Calculations on an In atom (neighbours O at 2.05, 2.14, 2.15, 2.15 and 2.31 Å; nearest metal Zn at 2.97 Å; 2.11 Å from the defect) with the most spin in its sphere at an O vacancy with one H 2.5 Å away (charge 0; as H on metal; the missing O was bonded to 3 In; the metals nearest to the vacant site are In at 2.1 Å, In at 2.1 Å, In at 2.2 Å, Zn at 2.9 Å and Ga at 3.5 Å) in a-InGaZnO4 obtained at a quenching rate of 3 K ps⁻¹ with HSE06 on r2SCAN geometries (remark: not checked against measurements; a learned potential made the glass; it may ionize in a larger cell; this method's Ga and In couplings were 30 to 70% too small in two measured radicals; the isotropic part lacks core polarization; this form is never the stable one in HSE06) yield an isotropic ¹¹⁵In hyperfine coupling of 1239 MHz, a principal ¹¹⁵In hyperfine value (smallest in size) of 1190 MHz, a principal ¹¹⁵In hyperfine value (middle in size) of 1192 MHz and a principal ¹¹⁵In hyperfine value (largest in size) of 1334 MHz.
With rev-vdW-DF2, we obtain for a 5-layer stack of BN in Ab Ba Ab Ba Ab stacking (stacking order: bottom → top, anions: uppercase) (remark: not checked against measurements; this method probably binds layers somewhat too strongly) an interlayer binding energy (per interface) of 21.18 meV/Å².
Calculations on a supported Nb_5 cluster on a graphene sheet (lowest-energy isomer identified, without surface reaction) with DFT (PBEsol) (remark: the same calculation in r2SCAN+rVV10 missed its lab check; the program warned about an electronic state) yield a binding energy per atom against free atoms (positive if bound) of 5.05 eV.
Calculations on a shorted capacitor of polar (Pca21) Hf0.5Zr0.5O2 (001) between Ti-ended TiN(111) electrodes (8 cation planes thick, ordered alloy, rock-salt TiN strained to fit the film, abrupt single-domain model, polarization counted from cubic fluorite, with 1/2 O removed and 1/2 F added for each outermost cation at its top interface) with LDA on r2SCAN+rVV10 geometries (remark: not checked against measurements) yield a difference between the polarities in the two interfaces' mean electron barrier (polarized up minus down) of 0.15 eV and an energy difference between the polarities (polarized up minus down) of -0.04 J/m².